Calculated properties

B-Nb2O5, Co atom occupying a Nb lattice site (Co_Nb) by r2SCAN meta-GGA => m_loc(Co), q = 0, PAW-sphere projection 1.01 μ_B, m_loc(Co), q = -3, PAW-sphere projection 2.65 μ_B